Calculations on an I atom (in ISi; bonded to Si) of reacted SiI4 (split into ISi (on O and Ru) and 3 × I (on Ru)) on Ru(0001) surface with a 1/4 ML p(2×2) oxygen adlayer in hcp hollow sites (coverage 0.99 per nm²) with r2SCAN+rVV10 (remark: other products may be lower) yield a bond length I-Si of 2.48 Å and a height above the adsorbate-free surface's top heavy atom of 3.2 Å.
With r2SCAN+rVV10, we obtain for an I atom (in H2ISi; bonded to Si) of the adsorbed product of the step N-H* + SiH2I2 → N-SiH2I* + HI on β-Si3N4(0001) with 6.0 NH2 and 6.0 NH per nm² (coverage 0.67 per nm²) (remark: the product may have lower forms) a bond length I-Si of 2.50 Å and a height above the adsorbate-free surface's top heavy atom of 2.7 Å.
Calculations on an I atom (bonded to Si of the surface; one of 2 alike) of reacted SiI4 (split into I2Si (on Si) and 2 × I (on Si)) on clean (100) surface of silicon with p(2×2) ordering of buckled dimers (coverage 0.85 per nm²) with r2SCAN+rVV10 (remark: other products may be lower) yield a bond length I-Si (to the surface) of 2.51 Å and a height above the adsorbate-free surface's top heavy atom of 1.9 Å.